Simulation summary

* Co₂HfGa (P4/mmm), +3% biaxial strain in the (001) plane: BLYP N(E) within ~0.2 eV of E_F 0.718 states/eV per atom, mean Fermi speed 2.775 10⁵ m/s, spin polarization around the Fermi energy 19.17 %, largest atomic spin magnetic moment 0.256 μB